First-principles data

crystal	symmetry	method	result
In2V2O7	Cm	r2SCAN+U and HSE06	elastic constant (C11) 266 GPa; elastic constant (C12) 122 GPa; elastic constant (C13) 110 GPa; elastic constant (C22) 183 GPa; elastic constant (C23) 117 GPa; elastic constant (C33) 203 GPa
ordered Mg$_{0.2}$Zn$_{0.8}$S	P3m1, #156	r²SCAN	elastic constant (C11) 118 GPa; elastic constant (C12) 55.9 GPa; elastic constant (C13) 44.4 GPa; elastic constant (C33) 140 GPa; elastic constant (C44) 24.9 GPa; elastic constant (C14) -0.4 GPa
Cu$_2$ZrF$_8$	I222, #23	r2SCAN and HSE06	elastic constant (C11) 21.9 GPa; elastic constant (C12) 19.0 GPa; elastic constant (C13) 45.7 GPa; elastic constant (C22) 75.3 GPa; elastic constant (C23) 52.5 GPa; elastic constant (C33) 199 GPa
SrV$_4$O$_{10}$	Cm, #8	r2SCAN+U and HSE06	elastic constant (C46) 2.7 GPa
BaCu(PO$_4$)F	P2$_1$2$_1$2$_1$, #19	r2SCAN and HSE06	elastic constant (C11) 107 GPa; elastic constant (C12) 58.0 GPa; elastic constant (C13) 64.9 GPa; elastic constant (C22) 153 GPa; elastic constant (C23) 62.5 GPa; elastic constant (C33) 143 GPa
Gd$_7$YO$_{12}$	I2$_1$2$_1$2$_1$, #24	r2SCAN and HSE06	elastic constant (C44) 67.5 GPa; elastic constant (C55) 67.5 GPa; elastic constant (C66) 68.0 GPa
CaY2HfO6	R3	r²SCAN	elastic constant (C11) 267 GPa; elastic constant (C12) 131 GPa; elastic constant (C13) 86.5 GPa; elastic constant (C33) 182 GPa; elastic constant (C44) 66.4 GPa; elastic constant (C14) 8.4 GPa
ordered MgSiAs$_{0.5}$P$_{1.5}$	C2, #5	r²SCAN	elastic constant (C46) 5.6 GPa
CrSO4·3H2O	Cc	r2SCAN+U and HSE06	elastic constant (C46) 2.1 GPa
SrRuTaO$_6$	P312, #149	r2SCAN and HSE06	elastic constant (C11) 227 GPa; elastic constant (C12) 112 GPa; elastic constant (C13) 63.3 GPa; elastic constant (C33) 106 GPa; elastic constant (C44) 40.5 GPa; elastic constant (C15) 16.4 GPa
YScGe$_2$O$_7$	C2, #5	r²SCAN	elastic constant (C46) 29.4 GPa
Zr$_3$Ni$_4$Bi$_2$Sb$_2$	I$\bar{4}$2m, #121	r²SCAN	elastic constant (C11) 209 GPa; elastic constant (C12) 65.3 GPa; elastic constant (C13) 61.8 GPa; elastic constant (C33) 198 GPa; elastic constant (C44) 56.2 GPa; elastic constant (C66) 63.1 GPa
CdZn$_2$S$_3$	Cc, #9	r²SCAN	elastic constant (C46) -10.9 GPa
CdZnSe2	P-4m2	r2SCAN+rVV10 and r2SCAN	elastic constant (C11) 93.5 GPa; elastic constant (C12) 33.6 GPa; elastic constant (C13) 52.8 GPa; elastic constant (C33) 80.0 GPa; elastic constant (C44) 27.9 GPa; elastic constant (C66) 11.7 GPa
KBiP2S6	P2_1	r²SCAN	elastic constant (C11) 34.7 GPa; elastic constant (C12) 9.2 GPa; elastic constant (C13) 12.4 GPa; elastic constant (C22) 18.4 GPa; elastic constant (C23) 12.8 GPa; elastic constant (C33) 27.0 GPa
KNaSnF$_6$	Pna2$_1$, #33	r²SCAN	elastic constant (C44) 17.9 GPa; elastic constant (C55) 10.2 GPa; elastic constant (C66) 19.9 GPa
YSiBO$_5$	P3$_1$, #144	r²SCAN	elastic constant (C11) 280 GPa; elastic constant (C12) 107 GPa; elastic constant (C13) 116 GPa; elastic constant (C33) 296 GPa; elastic constant (C44) 82.9 GPa; elastic constant (C14) -1.4 GPa
ordered Sr$_{0.25}$Ca$_{0.75}$SnO$_3$	Pm, #6	r²SCAN	elastic constant (C46) 0.6 GPa
BaMnF$_4$	Cmc2$_1$, #36	PBEsol+U	elastic constant (C11) 140 GPa; elastic constant (C12) 37.6 GPa; elastic constant (C13) 57.8 GPa; elastic constant (C22) 67.5 GPa; elastic constant (C23) 39.7 GPa; elastic constant (C33) 67.2 GPa
Y3Si6N11	P4bm	r²SCAN	elastic constant (C11) 274 GPa; elastic constant (C12) 141 GPa; elastic constant (C13) 56.2 GPa; elastic constant (C33) 327 GPa; elastic constant (C44) 91.4 GPa; elastic constant (C66) 143 GPa
ordered MoSe$_{1.5}$S$_{0.5}$	P$\bar{6}$m2, #187	r2SCAN+rVV10 and r2SCAN	elastic constant (C11) 197 GPa; elastic constant (C12) 49.0 GPa; elastic constant (C13) 11.1 GPa; elastic constant (C33) 48.1 GPa; elastic constant (C44) 15.6 GPa
Ag$_3$TaSe$_2$S$_2$	Cmm2, #35	r2SCAN+rVV10 and r2SCAN	elastic constant (C44) 6.0 GPa; elastic constant (C55) 5.4 GPa; elastic constant (C66) 20.8 GPa
AgZnInTe$_3$	Cm, #8	r2SCAN+rVV10 and r2SCAN	elastic constant (C46) -5.0 GPa
SrLaFeSnO6	Pc	r2SCAN+U and HSE06	elastic constant (C46) 3.8 GPa